aqueous conversion of [CoBr(H2O)5]²⁺ (octahedral, singlet) to [CoBr(H2O)5]²⁺ (octahedral, quintet) by PBE0-D3(BJ)/SMD//B3LYP-D4 with no outer waters (remark: not checked against measurements; a species may have a lower form) → standard Gibbs energy change at 25 °C -10.9 kJ/mol
SiO2 on Si(001) (model 3), Si atom (bonded to 4 Si at 2.43 to 2.51 Å; 1.8 Å from the defect's centre; 3.4 Å into the Si from the interface) at a Si vacancy with added H (charge 0; spin moment 1 μB; 3.0 Å into the Si from the interface) in a stack by r2SCAN ΔSCF on HSE06 geometries (remark: atoms' shifts narrowly missed their lab check; one small model of the interface; the mean of any spin-split line; atoms move off their sites; the frozen core made Si's shifts 12% too large in test molecules) → core-level Si 2p binding-energy shift (relative to the mean line inside the Si without the defect) 0.19 eV
3C-SiC [F-43m], B–B complex (B(C)–B(C)), 3C polytype, charge -1, spin 1/2, about C2v symmetry, nucleus: Si with 2 C at 1.88 Å and 2 B at 1.96 to 1.97 Å, 1.96 Å from the atom with the most spin by PBEsol on HSE06 geometries (remark: the isotropic part lacks core polarization) → isotropic ²⁹Si hyperfine coupling a 6.36 MHz, axial ²⁹Si hyperfine coupling b (A∥ = a + 2b) -21.2 MHz
ZrSi [Cmcm], N–vacancy complex (N(i)–v(Zr)) by PBEsol + defect scattering theory (remark: not checked against measurements) → residual resistivity in the dilute limit (averaged over directions) 71.3 μΩ cm per at.%